{"compound": "TiN(111), with a full layer of NH in the places of the next N", "system": "surface Ti atom (bonded to 3 N, and to O of the adsorbate; 0.7 Å above the adsorbate-free surface's top heavy atom) beside reacted H2O2 (split into O (on Ti) and H2O (with no bond to the surface)), coverage 1.08 per nm²", "method": "RPBE ΔSCF on r2SCAN+rVV10 geometries", "remark": "its lab check passed, but had no case like this; an idealized termination; other products may be lower", "Ti 2p3/2 relative binding energy (substrate line set to zero) [eV]": 0.48}